First-principles data

formula	symmetry	case	method	remark	¹¹⁹Sn isotropic hyperfine parameter [MHz]	anisotropic part (A∥ − a)/2 of the ¹¹⁹Sn hyperfine interaction [MHz]
rutile SnO2	No. 136	Pt dopant on a Sn site, charge +1, spin 1/2, about D2h symmetry, nucleus: Sn with 6 O at 2.06 to 2.07 Å, 5.87 Å from the atom with the most spin, mean of 4 alike	HSE06	the isotropic part lacks core polarization	2.33	-0.07